Compound, Symmetry, System, Functional, Remark, Result
SrO, "Fm-3m, #225", "cleavage along the (111) plane, cleavage between adjacent Sr and O planes spaced 1.49 Å apart", r²SCAN, on a k-mesh that may miss the band edges, calculated energy gap E_g with the separation across the cleavage plane rigidly increased by 1.05 Å 0.53 eV; calculated energy gap E_g with the separation across the cleavage plane rigidly increased by 1.4 Å 0.00 eV; calculated energy gap E_g with the separation across the cleavage plane rigidly increased by 1.9 Å 0.00 eV; calculated energy gap E_g with the separation across the cleavage plane rigidly increased by 2.6 Å 0.00 eV; calculated energy gap E_g with the separation across the cleavage plane rigidly increased by 3.6 Å 0.00 eV
AlN, "P63mc, #186", "cleavage along the (01-12) plane, wz, non-planar cut, the two sides interpenetrating by 0.61 Å, N outermost on each side", r²SCAN, "this cut was chosen for its relaxed work, and a flat one may break fewer bonds; on a k-mesh that may miss the band edges", calculated energy gap E_g with the separation across the cleavage plane rigidly increased by 0.15 Å 4.79 eV; calculated energy gap E_g with the separation across the cleavage plane rigidly increased by 0.3 Å 4.48 eV; calculated energy gap E_g with the separation across the cleavage plane rigidly increased by 0.45 Å 4.01 eV; calculated energy gap E_g with the separation across the cleavage plane rigidly increased by 0.6 Å 3.44 eV; calculated energy gap E_g with the separation across the cleavage plane rigidly increased by 0.66 Å 3.20 eV; calculated energy gap E_g with the separation across the cleavage plane rigidly increased by 0.8 Å 2.52 eV
TiO2, "P42/mnm, #136", "cleavage along the (101) plane, rutile phase, oxygen termination on both faces, cut through a 0.97 Å interlayer gap", r²SCAN, on a k-mesh that may miss the band edges, calculated band gap at large rigid separation 1.68 eV
InP, "P63mc, #186", "wurtzite, uniaxial tension along [2-1-10], all other stress components relaxed", HSE06 on r2SCAN geometries, on a coarse k-mesh that may miss the band edges, band-gap energy at the highest point of the r2SCAN stress–strain curve 0.62 eV
SiC, "P63mc, #186", "cleavage along the (10-10) plane, WZ, layer spacing at cut 1.77 Å, both faces Si–C terminated", r²SCAN, on a k-mesh that may miss the band edges, calculated energy gap E_g with the separation across the cleavage plane rigidly increased by 1.05 Å 0.82 eV; calculated energy gap E_g with the separation across the cleavage plane rigidly increased by 1.4 Å 0.54 eV; calculated energy gap E_g with the separation across the cleavage plane rigidly increased by 1.9 Å 0.59 eV; calculated energy gap E_g with the separation across the cleavage plane rigidly increased by 2.6 Å 0.71 eV; calculated energy gap E_g with the separation across the cleavage plane rigidly increased by 3.6 Å 0.67 eV
SiO2, "P41212, #92", "tetragonal α-cristobalite, [001] tension, other five stress components relaxed", r²SCAN, on a k-mesh that may miss the band edges, calculated band gap at 0% tensile strain 6.36 eV; calculated band gap at 1% tensile strain 6.34 eV; calculated band gap at 2.5% tensile strain 6.31 eV
GaN, "P63mc, #186", "brittle cleavage along a (10-10) sheet of P solutes occupying N lattice sites, wurtzite phase, P areal density 1.51 nm⁻², i.e. 1 per 4 in-plane primitive cells, no net charge, cleavage between atomic layers separated by 1.84 Å, mixed Ga/N termination on each side", r²SCAN, on a k-mesh that may miss the band edges, calculated energy gap E_g with the separation across the cleavage plane rigidly increased by 0.25 Å 1.80 eV; calculated energy gap E_g with the separation across the cleavage plane rigidly increased by 0.45 Å 1.53 eV; calculated energy gap E_g with the separation across the cleavage plane rigidly increased by 0.65 Å 1.27 eV; calculated energy gap E_g with the separation across the cleavage plane rigidly increased by 0.9 Å 0.98 eV; calculated energy gap E_g with the separation across the cleavage plane rigidly increased by 1.4 Å 0.57 eV; calculated energy gap E_g with the separation across the cleavage plane rigidly increased by 2.2 Å 0.30 eV
LiF, "Fm-3m, #225", "cleavage along the (110) plane, lithium and fluorine in the top layer of each fracture surface, split between planes spaced 1.41 Å apart", r²SCAN, on a k-mesh that may miss the band edges, calculated energy gap E_g with the separation across the cleavage plane rigidly increased by 0.55 Å 9.00 eV
CaF2, Fm-3m, "cleavage on the (100) plane, fluorite-type structure, a cut that shares one atomic plane's atoms between the two sides, with F outermost on both sides", r²SCAN, "this cut was chosen for its relaxed work, and a flat one may break fewer bonds; on a k-mesh that may miss the band edges", calculated energy gap E_g with the separation across the cleavage plane rigidly increased by 0.15 Å 7.70 eV; calculated energy gap E_g with the separation across the cleavage plane rigidly increased by 0.3 Å 7.28 eV; calculated energy gap E_g with the separation across the cleavage plane rigidly increased by 0.45 Å 6.91 eV; calculated energy gap E_g with the separation across the cleavage plane rigidly increased by 0.6 Å 6.57 eV; calculated energy gap E_g with the separation across the cleavage plane rigidly increased by 0.8 Å 6.21 eV; calculated energy gap E_g with the separation across the cleavage plane rigidly increased by 1.05 Å 5.90 eV
HfO2, Pca21, "cleavage on the (010) plane, polar orthorhombic structure, axes b < c < a, cut between atomic planes 0.71 Å apart, with O outermost on both sides", r²SCAN, on a k-mesh that may miss the band edges, calculated energy gap E_g with the separation across the cleavage plane rigidly increased by 0.15 Å 4.58 eV; calculated energy gap E_g with the separation across the cleavage plane rigidly increased by 0.3 Å 4.26 eV; calculated energy gap E_g with the separation across the cleavage plane rigidly increased by 0.45 Å 4.03 eV; calculated energy gap E_g with the separation across the cleavage plane rigidly increased by 0.6 Å 3.87 eV; calculated energy gap E_g with the separation across the cleavage plane rigidly increased by 0.8 Å 3.75 eV; calculated energy gap E_g with the separation across the cleavage plane rigidly increased by 1.05 Å 3.67 eV
Ge, Fd-3m, "ordered alloy with Sn on 1 of 16 Ge sites, neutral Ge15Sn cell of symmetry R3m, in tension along [111], other stresses relaxed", r²SCAN, on a coarse k-mesh that may miss the band edges, "energy gap E_g at the strain where the r2SCAN stress is largest (top of the filled states to bottom of the empty states, vanishing if the solute adds free electrons or holes) 0.00 eV"